DFT-r2SCAN run on Ti₂N–O-terminated diamond(111) interface finished: interface energy = -7.24 J/m²